DFT results

[PBEsol] MoRe₂O₉ (space group Cmmm, #65), on the lattice of W2MoO9 (remark: doubtful): density of electronic states g(E) within roughly 0.4 eV on either side of the Fermi level = 0.294 states/eV per atom
[PBE] nickel thioindate thiospinel: density of electronic states g(E) within roughly 0.4 eV on either side of the Fermi level = 0.621 states/eV per atom, spin polarisation of the electronic states near the Fermi level = -34.89 %, largest local spin magnetic moment μ_spin = 0.909 Bohr magnetons
[PBEsol] CrTiN₂ (space group R-3m, #166): density of electronic states g(E) within roughly 0.4 eV on either side of the Fermi level = 0.406 states/eV per atom, spin polarisation of the electronic states near the Fermi level = -5.14 %, largest local spin magnetic moment μ_spin = 1.909 Bohr magnetons, energy relative to the ordered P4/mmm structure = -10.43 meV per atom
[r²SCAN] Ni₃Lu₂Si₅ (space group Ibam, #72), +1% uniaxial strain along [010]: density of electronic states g(E) within roughly 0.4 eV on either side of the Fermi level = 0.257 states/eV per atom
[r²SCAN] Ni₄YB (space group P6/mmm, #191), +3.6% biaxial strain in the (10-10) plane: density of electronic states g(E) within roughly 0.4 eV on either side of the Fermi level = 0.593 states/eV per atom, strain energy = 29.25 meV per atom, average in-plane stress (tensile positive) = 10.04 GPa
[LDA] Ti2Ta3Nb3C4 (space group P3m1), -1.5% uniaxial strain along [0001] (remark: doubtful): density of electronic states g(E) within roughly 0.4 eV on either side of the Fermi level = 0.590 states/eV per atom
[PW91] Cu₉TiPt₂ (space group P4/mmm, #123), on the lattice of Pt2NiCu9: density of electronic states g(E) within roughly 0.4 eV on either side of the Fermi level = 0.591 states/eV per atom
[PBE+D3(BJ)] WMo2ReS8 (space group P3m1), +1.2% biaxial strain in the (0001) plane: density of electronic states g(E) within roughly 0.4 eV on either side of the Fermi level = 0.262 states/eV per atom, spin polarisation of the electronic states near the Fermi level = 18.88 %, largest local spin magnetic moment μ_spin = 0.415 Bohr magnetons, strain energy = 2.367 meV per atom, average in-plane stress (tensile positive) = 2.351 GPa
[LDA] TiRuSrBaO₆ (space group P4/nmm, #129): density of electronic states g(E) within roughly 0.4 eV on either side of the Fermi level = 0.364 states/eV per atom, spin polarisation of the electronic states near the Fermi level = 3.93 %, largest local spin magnetic moment μ_spin = 0.298 Bohr magnetons
[PBEsol] TaSi5C6 (space group P3m1): density of electronic states g(E) within roughly 0.4 eV on either side of the Fermi level = 0.216 states/eV per atom
[PBE] Nb3ZrO8 (space group I-42m) (remark: doubtful: the cell's symmetry or starting geometry may have kept it from a lower structure): density of electronic states g(E) within roughly 0.4 eV on either side of the Fermi level = 0.733 states/eV per atom
[PW91] BiFe₄P (space group P4mm, #99): density of electronic states g(E) within roughly 0.4 eV on either side of the Fermi level = 0.979 states/eV per atom, largest local spin magnetic moment μ_spin = 2.484 Bohr magnetons
[PBEsol] Al₂FeLa₃O₉ (space group P4/mmm, #123), -3% biaxial strain in the (001) plane, other dimensions held: density of electronic states g(E) within roughly 0.4 eV on either side of the Fermi level = 0.155 states/eV per atom, spin polarisation of the electronic states near the Fermi level = -51.40 %, average in-plane stress (tensile positive) = -18.10 GPa
[PBEsol] Ir₆TaBaSi₄ (space group P6/mmm, #191) (remark: doubtful): density of electronic states g(E) within roughly 0.4 eV on either side of the Fermi level = 0.558 states/eV per atom
[r2SCAN+SOC] B₄Si (space group R-3m, #166): density of electronic states g(E) within roughly 0.4 eV on either side of the Fermi level = 0.060 states/eV per atom
[PBE] CuInO (space group Cmme, #67) (remark: doubtful: the average over energy may be far from the value at the Fermi level itself, and can even change the other way): density of electronic states g(E) within roughly 0.4 eV on either side of the Fermi level = 0.166 states/eV per atom
[optB88-vdW] ordered W₀.₃₇₅Mo₀.₆₂₅N (space group P3m1, #156), +3% biaxial strain in the (0001) plane, other dimensions held (remark: doubtful: the average over energy may be far from the value at the Fermi level itself, and can even change the other way): density of electronic states g(E) within roughly 0.4 eV on either side of the Fermi level = 0.399 states/eV per atom
[r²SCAN] nickel diselenide (NiSe₂) (space group Pa-3, #205): density of electronic states g(E) within roughly 0.4 eV on either side of the Fermi level = 0.569 states/eV per atom
[r²SCAN] V₃TiO₈ (space group P2/m, #10): density of electronic states g(E) within roughly 0.4 eV on either side of the Fermi level = 0.398 states/eV per atom, spin polarisation of the electronic states near the Fermi level = 99.64 %, largest local spin magnetic moment μ_spin = 1.307 Bohr magnetons
[PBEsol] WVO₅ (space group Pmn2₁, #31): density of electronic states g(E) within roughly 0.4 eV on either side of the Fermi level = 0.261 states/eV per atom, spin polarisation of the electronic states near the Fermi level = 69.12 %, largest local spin magnetic moment μ_spin = 0.680 Bohr magnetons
[PBEsol] Zr₇VN₈ (space group P-3m1, #164): density of electronic states g(E) within roughly 0.4 eV on either side of the Fermi level = 0.369 states/eV per atom, spin polarisation of the electronic states near the Fermi level = 15.76 %, largest local spin magnetic moment μ_spin = 1.531 Bohr magnetons
[PBE] Mo2C (space group Pbcn), at 5 GPa: density of electronic states g(E) within roughly 0.4 eV on either side of the Fermi level = 0.578 states/eV per atom
[r2SCAN+D3(BJ)] Al₄N₃Sb (space group P3m1, #156) (remark: doubtful: the cells may differ in a second way, such as a distortion that only some of them made, so their differences needn't come from the stated change): density of electronic states g(E) within roughly 0.4 eV on either side of the Fermi level = 0.110 states/eV per atom
[PBE+D3(BJ)] W3TaS2Se6 (space group Pm): density of electronic states g(E) within roughly 0.4 eV on either side of the Fermi level = 0.242 states/eV per atom